DFT (r2SCAN) predicts that Cs₄Rb₃NaF₈ (R3̄m) has a non-SOC r2SCAN band gap of 6.13 eV.

DFT (r2SCAN) predicts that Ni₃PdGa₃Al (R3) has a reflectance at a wavelength of 450 nm of 50 %, a reflectance at a wavelength of 550 nm of 54 %, a reflectance at a wavelength of 633 nm of 52 % and a reflectance at a wavelength of 650 nm of 52 %.

r²SCAN+rVV10 gives ordered SnSe₀.₅S₀.₅ (P2₁/m) an EFG tensor eigenvalue V_zz for Se of -7.67 ×10²¹ V/m², a quadrupole asymmetry parameter for selenium of 0.34, an EFG tensor eigenvalue V_zz for S of -4.21 ×10²¹ V/m², a quadrupole asymmetry parameter for sulfur of 0.26, an abs(C_Q) for S of 7.06 MHz and a highest S NQR frequency of 3.57 MHz.

DFT (r2SCAN) gives ScRhCu₄ (F4̄3m) a D(E_F) of 0.61 per eV per atom.

DFT (r2SCAN) gives Ti₃Rh₂Pd₃ (P6̄2m) a real permittivity ε′ at 633 nm of 3.7 and an optical dielectric constant (imaginary part, 633 nm) of 21.

r²SCAN+rVV10 shifted to the HSE06 gap gives LiTlSe₂ (I4̄2d) an ordinary-ray index of refraction at a wavelength of 589 nm of 3.16 and a n (E ∥ c, λ = 589 nm) of 3.11.

DFT (r2SCAN) predicts that Y₂ScCu₄Ge₂Si₂ (Immm) (remark: metallic, and in good metals electrons carry most of the heat) has a Pugh ratio (K/G) of 1.40, a longitudinal elastic wave velocity (v_l) of 5.99 km/s, a S-wave velocity V_S of 3.62 km/s, a Debye-averaged speed of sound of 4.00 km/s, a Debye characteristic temperature of 468 K and a minimum lattice contribution to the thermal conductivity of 1.1 W/m-K.

DFT (r2SCAN) predicts that FeAuAl₂ (P4/mmm) has a width of the hyperbolic region of 0.00 eV and a mean imaginary part of the interband dielectric function from 800 to 2500 nm of 35.